[rev-vdW-DF2//r2SCAN+rVV10] bare (110) face of molybdenum, reaction Ta(NtBu)(NMe2)3 → Ta(NtBu)(NMe2)2* + NMe2* (Ta(NtBu)(NMe2)3 = (tert-butylimido)tris(dimethylamido)tantalum), 1.12 nm² cell (remark: not checked against measurements): adsorbed-product state energy with respect to the isolated reactants = -4.00 eV
[r2SCAN+rVV10//rev-vdW-DF2] the reaction Ru(C2H5)* + H* → Ru* + C2H6* on Ru(0001) (remark: this method puts whole depositions too far uphill): reaction energy with each species adsorbed separately = 0.51 eV
[optB88-vdW//r2SCAN+rVV10] α-cristobalite SiO2(101) with a surface NH2 density of 4.9 nm⁻², reaction N-H* + HfCl4 → N-HfCl3* + HCl, 1.63 nm² cell (remark: not checked against measurements; the slab has a lower form; the surface is metastable, as it has a lower form): adsorbed-product state energy with respect to the isolated reactants = -0.56 eV, overall energy change of reaction from isolated reactants to isolated products = -0.21 eV, by-product desorption energy = 0.35 eV